First-principles data

When Cu on Hf's site in monoclinic HfO2 [P21/c] (charge -1, spin 1, about C1 symmetry, nucleus: O with 1 Cu at 2.12 Å and 3 Hf at 2.13 to 2.23 Å, 2.12 Å from the atom with the most spin) is calculated with DD-PBE0 on HSE06 geometries (remark: the ground state is unsure), the ¹⁷O isotropic hyperfine coupling constant is -21.6 MHz, the ¹⁷O axial hyperfine parameter b with A∥ = a + 2b is -8.68 MHz, the nuclear quadrupole coupling constant of ¹⁷O is -2.75 MHz and the Voronoi spin population of the atom is 0.097 electrons.

When the V_O–Mg_Ga pair in beta-Ga2O3 (charge 0, spin 1/2, on the O site with 3 Ga at a mean 1.91 Å and the Ga site with 6 O at a mean 2.00 Å, about C1 symmetry, nucleus: O with 3 Ga at 1.84 to 1.95 Å, 1.85 Å from the atom with the most spin) is calculated with PBEsol on HSE06 geometries (remark: this charge is never the stable one), the ¹⁷O isotropic hyperfine coupling constant is -46.3 MHz, the ¹⁷O axial hyperfine parameter b with A∥ = a + 2b is -9.49 MHz, the nuclear quadrupole coupling constant of ¹⁷O is 6.60 MHz and the Voronoi spin population of the atom is 0.062 electrons.

We ran HSE06 hybrid DFT on the Sb_Al defect in α-Al2O3 (charge -1, spin 1/2, about C3 symmetry, nucleus: O with 4 Al at 1.88 to 2.00 Å, 2.93 Å from the atom with the most spin, mean of 3 alike) and found that its ¹⁷O isotropic hyperfine coupling constant is -42.0 MHz, its ¹⁷O axial hyperfine parameter b with A∥ = a + 2b is -4.92 MHz, its nuclear quadrupole coupling constant of ¹⁷O is 2.32 MHz, its EFG asymmetry parameter η is 0.38, its Voronoi spin population of the atom is 0.051 electrons and its net s-electron spin within the atom's projector augmented-wave sphere is 0.004 electrons.

We ran r2SCAN on HSE06 geometries on the Cu_Hf defect in ordered Hf0.5Zr0.5O2 [Pc] (polar orthorhombic phase, Hf and Zr in alternate (001) planes, charge 0, spin 3/2, about C1 symmetry, nucleus: O with 1 Cu at 1.98 Å, 1 Hf at 2.12 Å and 2 Zr at 2.14 to 2.27 Å, 1.98 Å from the atom with the most spin) (remark: a lower, rearranged state exists; in a test radical the isotropic part was over 25% off the all-electron value) and found that its ¹⁷O isotropic hyperfine coupling constant is -20.6 MHz and its ¹⁷O axial hyperfine parameter b with A∥ = a + 2b is -10.9 MHz.

We ran HSE06 hybrid DFT on the Fe_Ti defect in rutile TiO2 (charge +2, spin 2, about Cs symmetry, nucleus: O with 1 Fe at 1.90 Å and 2 Ti at 1.95 to 2.00 Å, 1.9 Å from the atom with the most spin, mean of 2 alike) and found that its ¹⁷O isotropic hyperfine coupling constant is -2.55 MHz, its ¹⁷O axial hyperfine parameter b with A∥ = a + 2b is 3.24 MHz, its nuclear quadrupole coupling constant of ¹⁷O is -4.72 MHz, its EFG asymmetry parameter η is 0.50, its Voronoi spin population of the atom is 0.041 electrons and its net s-electron spin within the atom's projector augmented-wave sphere is 0.001 electrons.

When the Ge_Si–B_Si pair in quartz (SiO2) [P3221] (charge +1, spin 1, about C1 symmetry, nucleus: O with 1 B at 1.46 Å and 1 Si at 1.69 Å, with the most spin) is calculated with DD-PBE0 on HSE06 geometries (remark: HSE06, which gave the structure, may spread the hole too far), the ¹⁷O isotropic hyperfine coupling constant is -29.7 MHz, the ¹⁷O axial hyperfine parameter b with A∥ = a + 2b is -54.7 MHz, the nuclear quadrupole coupling constant of ¹⁷O is 11.2 MHz and the Voronoi spin population of the atom is 0.678 electrons.

When the O_i defect in wurtzite ZnO (charge +1, spin 1/2, about C1 symmetry, nucleus: O with 4 Zn at 1.92 to 1.99 Å, 2.82 Å from the atom with the most spin, mean of 2 alike) is calculated with PBEsol on HSE06 geometries, the ¹⁷O isotropic hyperfine coupling constant is -5.99 MHz, the ¹⁷O axial hyperfine parameter b with A∥ = a + 2b is -5.98 MHz, the nuclear quadrupole coupling constant of ¹⁷O is -0.75 MHz and the Voronoi spin population of the atom is 0.036 electrons.

We ran PBEsol on HSE06 geometries on the Mn_Ga defect in indium gallium zinc oxide (InGaZnO4) [P2/m] (Ga and Zn ordered in rows, charge +2, spin 1, about Cs symmetry, nucleus: O with 1 Mn at 1.73 Å, 1 Ga at 2.04 Å and 1 Zn at 2.14 Å, 1.73 Å from the atom with the most spin, mean of 2 alike) and found that its ¹⁷O isotropic hyperfine coupling constant is -3.33 MHz, its ¹⁷O axial hyperfine parameter b with A∥ = a + 2b is -9.67 MHz, its nuclear quadrupole coupling constant of ¹⁷O is 6.16 MHz and its Voronoi spin population of the atom is 0.071 electrons.

When the Ni_In defect in bixbyite In2O3 (charge 0, spin 1/2, on the In site with 6 O at a mean 2.18 Å, about Ci symmetry, nucleus: O with 3 In at 2.11 to 2.17 Å and 1 Ni at 2.18 Å, 2.18 Å from the atom with the most spin, mean of 2 alike) is calculated with r2SCAN on HSE06 geometries (remark: in a test radical the isotropic part was over 25% off the all-electron value), the ¹⁷O isotropic hyperfine coupling constant is -54.1 MHz and the ¹⁷O axial hyperfine parameter b with A∥ = a + 2b is -14.3 MHz.

We ran r2SCAN on HSE06 geometries on the V_Si defect in ZrSiO4 [I41/amd] (charge -1, spin 1/2, about C1 symmetry, nucleus: O with 2 Zr at 1.95 to 1.96 Å, 2.52 Å from the atom with the most spin) (remark: the state is in doubt; in a test radical the isotropic part was over 25% off the all-electron value) and found that its ¹⁷O isotropic hyperfine coupling constant is -18.7 MHz and its ¹⁷O axial hyperfine parameter b with A∥ = a + 2b is -5.89 MHz.

When the Zr_i defect in monoclinic ZrO2 [P21/c] (charge +3, spin 1/2, about C1 symmetry, nucleus: O with 4 Zr at 2.07 to 2.30 Å, 4.02 Å from the atom with the most spin) is calculated with DD-PBE0 on HSE06 geometries, the ¹⁷O isotropic hyperfine coupling constant is -0.59 MHz, the ¹⁷O axial hyperfine parameter b with A∥ = a + 2b is -2.23 MHz, the nuclear quadrupole coupling constant of ¹⁷O is 0.75 MHz and the Voronoi spin population of the atom is 0.017 electrons.

We ran PBEsol on HSE06 geometries on the H_i defect in periclase (MgO) (charge 0, spin 1/2, about Td symmetry, nucleus: O with 1 H at 1.93 Å and 6 Mg at 2.06 to 2.19 Å, 1.93 Å from the atom with the most spin, mean of 4 alike) (remark: this charge is never the stable one) and found that its ¹⁷O isotropic hyperfine coupling constant is -81.6 MHz, its ¹⁷O axial hyperfine parameter b with A∥ = a + 2b is -18.3 MHz, its nuclear quadrupole coupling constant of ¹⁷O is -0.44 MHz and its Voronoi spin population of the atom is 0.115 electrons.

When a vacancy of Si in HfSiO4 [I41/amd] (charge -3, spin 1/2, about Cs symmetry, nucleus: O with 1 Si at 1.62 Å and 2 Hf at 2.26 Å, 2.22 Å from the atom with the most spin) is calculated with HSE06 hybrid DFT (remark: this charge is never the stable one), the ¹⁷O isotropic hyperfine coupling constant is -80.4 MHz, the ¹⁷O axial hyperfine parameter b with A∥ = a + 2b is -13.3 MHz, the nuclear quadrupole coupling constant of ¹⁷O is -3.89 MHz, the EFG asymmetry parameter η is 0.87, the Voronoi spin population of the atom is 0.080 electrons and the net s-electron spin within the atom's projector augmented-wave sphere is 0.010 electrons.

When the O_i–O_i pair in 4H-SiC [P63mc] (4H polytype, charge +1, spin 1/2, about Cs symmetry, nucleus: O with 1 C at 1.39 Å and 2 Si at 1.70 to 1.71 Å, part of the defect, 1.39 Å from the atom with the most spin) is calculated with HSE06 hybrid DFT (remark: this charge is never the stable one), the ¹⁷O isotropic hyperfine coupling constant is -14.8 MHz, the ¹⁷O axial hyperfine parameter b with A∥ = a + 2b is -6.02 MHz, the nuclear quadrupole coupling constant of ¹⁷O is 9.37 MHz, the EFG asymmetry parameter η is 0.64, the Voronoi spin population of the atom is 0.037 electrons and the net s-electron spin within the atom's projector augmented-wave sphere is 0.001 electrons.

We ran PBEsol on HSE06 geometries on B on Si's site next to interstitial H in Si2N2O [Cmc21] (charge -1, spin 1/2, about C1 symmetry, nucleus: O with 2 Si at 1.62 Å, 2.49 Å from the atom with the most spin) (remark: this charge is never the stable one) and found that its ¹⁷O isotropic hyperfine coupling constant is -13.5 MHz, its ¹⁷O axial hyperfine parameter b with A∥ = a + 2b is -3.21 MHz, its nuclear quadrupole coupling constant of ¹⁷O is -5.09 MHz and its Voronoi spin population of the atom is 0.020 electrons.